{"compound": "amorphous SiO2 with 4.1 OH/nm²", "system": "(1,3-cyclohexadiene)(p-cymene)ruthenium adsorbed, surface cell area 1.45 nm²", "method": "ωB97M-V//r2SCAN+rVV10", "remark": "not checked against measurements; one patch of a glass that a learned potential made; the slab has a lower form", "energy change on adsorption of the intact molecule (negative if bound) [eV]": -1.41}
{"compound": "non-crystalline Si3N4 with 4.3 surface NH2 and 4.3 surface NH per square nanometer", "system": "(cyclopentadienyl)tris(dimethylamido)hafnium adsorbed on a full inhibitor layer of acetylacetone (enol) (bound by Hacac + NH2* → C5H7O2* + NH3; 3.4 per nm²), surface cell area 1.16 nm²", "method": "HSE06-D3(BJ)//r2SCAN+rVV10", "remark": "not checked against measurements; one patch of a glass that a learned potential made; the slab has a lower form", "energy change on adsorption of the intact molecule (negative if bound) [eV]": -0.61}